{"compound": "TaW3Se8", "space_group": "P-6m2", "system": "biaxial ε_∥ = -0.8%, (0001) plane", "method": "rev-vdW-DF2", "average volume per atom [Å^3/atom]": 20.7}
{"compound": "MgLa2HfO6", "space_group": "R-3", "method": "vdW-DF-cx", "calculated minimum direct band gap [eV]": 4.539}
{"compound": "CoAl8", "space_group": "I4/mmm", "method": "HISS", "DOS within ~0.2 eV of E_F [states/eV per atom]": 0.426}
{"compound": "La3Si2", "space_group": "P4/mbm", "system": "at the lattice parameters of Pu3Si2", "method": "DFT-HSE06", "calculated bandgap energy [eV]": 0.00}
{"compound": "Cd2Hg2SeTe3", "space_group": "Amm2", "method": "MACE-MPA-0 (machine-learned potential)", "average volume per atom [Å^3/atom]": 35.3}
{"compound": "MnSnNi6", "space_group": "P4/mmm", "method": "rSCAN", "DOS within ~0.4 eV of E_F [states/eV per atom]": 0.662, "spin polarization near the Fermi level [%]": -25.92, "highest spin magnetic moment among all atomic sites [μ_B]": 3.625}
{"compound": "Ca2MgNi4Al3", "space_group": "P-4m2", "system": "on the lattice of Ca2MgPt4Al3", "method": "DFT-r2SCAN", "mean NN distance [Å]": 2.654, "average Ni-site bond length (first coordination sphere) [Å]": 2.526}
{"compound": "B6N3As2Sb", "space_group": "Cm", "method": "DFT-r2SCAN", "ΔH_f [eV per atom]": 0.14}
{"compound": "PbGeSi4N8", "space_group": "I-4", "method": "GFN1-xTB (tight binding)", "harmonic mean of the directional hole effective masses [m₀]": 1.930, "Voigt–Reuss–Hill shear modulus [GPa]": 77.99, "aggregate Young's modulus Y (VRH) [GPa]": 201.4, "single-crystal elastic constant C11 [GPa]": 238.2, "single-crystal elastic constant C12 [GPa]": 128.6}
{"compound": "hafnium(II) chloride (HfCl2)", "space_group": "Fmm2", "method": "rVV10", "average volume per atom [Å^3/atom]": 21.5}
{"compound": "Mn2CrGeS6", "space_group": "R3", "system": "uniaxial strain ∥ [0001]: +4.5%", "method": "DFT-HSE06", "DOS within ~0.2 eV of E_F [states/eV per atom]": 0.168, "spin polarization near the Fermi level [%]": 39.05, "highest spin magnetic moment among all atomic sites [μ_B]": 3.815}
{"compound": "Sr2MoCdO6", "space_group": "Fm-3m", "method": "LDA+U", "m_e* [m₀]": 2.03}
{"compound": "RePd5", "space_group": "Cmmm", "system": "+2.4% equibiaxial strain in (001), other strain components zero", "method": "DFT-HSE06", "calculated bandgap energy [eV]": 0.00}
{"compound": "trifluorophosphine (PF3)", "space_group": "Ama2", "method": "r²SCAN+D3(BJ)", "lowest photon energy hν with α ≥ 10 μm⁻¹ [eV]": 6.436, "reflectance at 589 nm [%]": 3.593, "optical constant n at 589 nm": 1.468, "extinction coefficient at 589 nm": 0.000, "optical constant n at 193 nm": 2.188, "extinction coefficient at 193 nm": 0.121}
{"compound": "MgCu2O3", "space_group": "Pmmn", "method": "optPBE-vdW", "remark": "doubtful: the average over energy may be far from the value at the Fermi level itself, and can even change the other way", "DOS within ~0.4 eV of E_F [states/eV per atom]": 0.387}
{"compound": "In3AlP2Sb2", "space_group": "P3m1", "system": "biaxial ε_∥ = +0.5%, (10-10) plane", "method": "PET-OMAD-S (machine-learned potential)", "ΔE vs. the undeformed cell [meV/atom]": 0.360, "average in-plane stress (tensile positive) [GPa]": 0.429}
{"compound": "SrPtH4", "space_group": "Immm", "method": "HISS", "lowest q = 0 optical phonon frequency ν_opt (minus sign if imaginary) [1/cm]": 92.12}
{"compound": "Ge6SSe2Te3", "space_group": "C2/m", "method": "DFT-r2SCAN", "lattice parameter along the a axis [Å]": 21.14, "b-axis length [Å]": 4.080, "unit cell dimension c [Å]": 7.033, "crystallographic density D_x [g/cc]": 5.849, "mean NN distance [Å]": 2.821, "conventional-cell β [degrees]": 109.3}
{"compound": "CrAu2", "space_group": "I4/mmm", "method": "DFT-HSE06", "calculated bandgap energy [eV]": 0.00}
{"compound": "Sc3Te2S2", "space_group": "C2/m", "method": "MACE-MPA-0 (machine-learned potential)", "remark": "without LO-TO splitting", "highest phonon wavenumber at q = 0 (without LO–TO splitting) [1/cm]": 267}
{"compound": "TaCo", "space_group": "P4/mmm", "system": "at the lattice parameters of TaPd", "method": "OFR2", "DOS within ~0.2 eV of E_F [states/eV per atom]": 1.292, "average Fermi velocity [10⁵ m/s]": 3.904, "highest spin magnetic moment among all atomic sites [μ_B]": 0.005}
{"compound": "Pb3H4Br2", "space_group": "P-3m1", "method": "DFT-PBEsol", "remark": "doubtful: two programs disagree under PBEsol", "Poisson's ratio (Voigt–Reuss–Hill average)": 0.267}
{"compound": "C3H3BrN2O3", "space_group": "P21/m", "method": "HSE12+SOC", "m_e* [m₀]": 3.94}
{"compound": "GaAlBi2", "space_group": "Ama2", "method": "DFT-PBEsol", "lattice parameter along the a axis [Å]": 8.993, "b-axis length [Å]": 8.971, "unit cell dimension c [Å]": 12.63, "crystallographic density D_x [g/cc]": 6.711, "mean NN distance [Å]": 2.740}
{"compound": "Sr4As2ClBr", "space_group": "P-1", "system": "at 1.5 GPa", "method": "DFT-PBEsol", "calculated bandgap energy [eV]": 0.34}
{"compound": "scheelite calcium tungsten oxide", "system": "+3% equibiaxial strain in (100), other strain components zero", "method": "DFT-r2SCAN", "m_e* [m₀]": 2.97}
{"compound": "vanadium diarsenide (VAs2)", "space_group": "I4/mmm", "method": "DFT-HSE06", "single-crystal elastic constant C13 [GPa]": 100.5, "single-crystal elastic constant C33 [GPa]": 206.4, "single-crystal elastic constant C44 [GPa]": 65.53, "Poisson's ratio (Voigt–Reuss–Hill average)": 0.269, "longitudinal sound velocity v_l (polycrystalline) [km s⁻¹]": 5.725, "polycrystalline transverse sound velocity [km s⁻¹]": 3.218}
{"compound": "Hf2FePdP2", "space_group": "P-4m2", "method": "DFT-PBEsol", "lowest q = 0 optical phonon frequency ν_opt (minus sign if imaginary) [1/cm]": 103.8}
{"compound": "YGeTaO6", "space_group": "P312", "method": "SevenNet-l3i5 (machine-learned potential)", "Voigt–Reuss–Hill shear modulus [GPa]": 67.83, "aggregate Young's modulus Y (VRH) [GPa]": 177.2, "single-crystal elastic constant C11 [GPa]": 287.4, "single-crystal elastic constant C12 [GPa]": 131.8, "single-crystal elastic constant C13 [GPa]": 100.5, "single-crystal elastic constant C33 [GPa]": 181.8}
{"compound": "Mg3TeSe2", "space_group": "Immm", "method": "DFT-PBEsol", "harmonic mean of the directional hole effective masses [m₀]": 0.453}
{"compound": "chalcopyrite cadmium tin diarsenide", "space_group": "I-42d", "method": "DFT-PBEsol", "average volume per atom [Å^3/atom]": 28.0}
{"compound": "ZrSn2S3Se3", "space_group": "R3", "method": "PBE0", "calculated minimum direct band gap [eV]": 2.239}